DFT results

r²SCAN predicts that CaFeOTe (space group P21/m) has an average distance from the Te site to its 2 nearest neighbors of 3.067 Å.